Calculated properties

[r2SCAN on HSE06 geometries] wurtzite GaN (space group P63mc), Ga on N's site, charge -1, spin 1/2, about Cs symmetry, nucleus: Ga with 3 N at 1.97 to 1.98 Å and 1 Ga at 2.20 Å, 2.2 Å from the atom with the most spin (remark: the isotropic part lacks core polarization; in a test radical the isotropic part was over 25% off the all-electron value): isotropic hf interaction constant a of ⁶⁹Ga = -35.1 MHz, Ga-69 dipolar hyperfine constant A_dip (A∥ = A_iso + 2A_dip) = 4.78 MHz